DFT results

amorphous Si₃₆N₂₂C₂₈H₅₄ (SiCN:H, [H] = 39 at.%), reaction Si-C + HBr → Si-Br + H-C of one molecule with one Si-C bond, pre-reaction complex at one 1.92 Å Si–C bond chosen for a low-energy transition state, attacked Si bonded to 2 N and 2 C, leaving C bonded to 1 H and 3 Si at 93°, 102° and 146° to that bond; r2SCAN+rVV10 (remark: the glass is a bond-switching model); r(Si_attacked–C_leaving) 1.92 Å; distance of the molecule's bromine atom from the attacked silicon atom 5.46 Å; distance between the attacking molecule's bromine and the transferring hydrogen 1.47 Å; distance between the leaving-group carbon and the transferring hydrogen 5.92 Å